Calculated properties

We ran ωB97M-V//ωB97X-D3(BJ) on the gas-phase dissociation ZrMeF2 → ZrF2 + CH3 (remark: not checked against measurements; a ground state's spin is unsure) and found that its BDE at 0 K is 3.25 eV.
We ran LAK on r²SCAN geometries on an O atom (bonded to 2 In and 1 Ga; 3.21 Å from the defect) at an O vacancy holding one H (charge -1; as H on metal; the missing O was bonded to 2 In and 1 Zn; nearest metals In at 1.6 Å, In at 1.8 Å, Zn at 2.2 Å, Zn at 2.6 Å and In at 3.4 Å) in low-density a-InGaZnO4 model with ρ = 5.24 g·cm⁻³ (remark: such values missed their lab check; a learned potential made the glass; metals trap two of the electrons, and in HSE06 such forms are almost never as stable as charge +1) and found that its C_Q(¹⁷O) is 3.48 MHz.
When SiHI2 on Si-terminated CoSi2(111) with 16.1 preadsorbed Si atoms per nm² (in-plane cell area 1.12 nm²) is calculated with r²SCAN+rVV10//rev-vdW-DF2 (remark: the same calculation in rev-vdW-DF2 missed its lab check on clean surfaces), the formation energy (gas-phase references: HI, SiH4, H2) is -2.48 eV.
When polar Pca2₁ ZrO2 with cation-site fractions of 6.25% Al and 6.25% Ta ((001) film, -2% biaxial strain, Zr28Al2Ta2O64 SQS cell, single domain, axis 1 = long axis, axis 3 ∥ P (fluorite reference)) is calculated with r²SCAN (remark: not checked against measurements; functionals disagree widely), the piezoelectric modulus e33 is -0.56 C m⁻².